DFT results

Formula; Case; Theory; Remark; log10 of the rate constant from the adsorbed state in s⁻¹ at 400 °C
bare TiN(100); "reaction Si2Cl6 → SiCl3* + SiCl3* at a full inhibitor layer of aniline (bound by aniline → C6H6N* + ½ H2; 4.5 per nm²), 1.78 nm² cell, gas at 10 Pa"; transition-state theory on rev-vdW-DF2//r²SCAN+rVV10; "not checked against measurements; a higher saddle may lie on the way; its electronic state is in doubt; other bonds change too; the inhibitors move aside, over an unknown barrier; with estimated vibrations"; -11.1